Calculated properties

With r²SCAN+rVV10, we obtain for the etch step (*Ge)(*Si)SiCl2 + HCl(g) → (*Si)SiCl3 + *GeH (HCl breaking the Si-Ge back bond; once the site has reacted with 1 Cl2; Ge in place of one of the site's Si neighbours) on Si(100)(2×1)-Cl, one Cl atop each dimer atom (1.18 nm² supercell) (remark: includes the strain of a crowded layer) a r(Si-Cl) at the TS, bond formed of 2.44 Å, a r(Ge-H) at the TS, bond formed of 2.10 Å, a Cl-H separation at the saddle point (bond broken in the reaction) of 1.38 Å, a Si-Ge separation at the saddle point (bond broken in the reaction) of 3.18 Å and a lower limit of the imaginary vibrational frequency at the transition state of 332 cm-1. Calculations on the etch step (*CH2)2(*O)SiF + HCl(g) → (*CH2)2SiClF + *OH (HCl breaking the Si-O back bond; CH2 in place of two of the site's O neighbours) on α-cristobalite SiO2(101) with 4.9 single silanols per nm² (1.63 nm² cell) with r²SCAN+rVV10 (remark: the saddle covers only a later part of the step; the saddle covers only part of the step) yield a Si-Cl distance at the transition state (a bond that the reaction forms) of 2.78 Å, a O-H distance at the transition state (a bond that the reaction forms) of 0.98 Å, a scissile Cl–H bond length in the transition structure of 3.83 Å and a scissile Si–O bond length in the transition structure of 1.78 Å.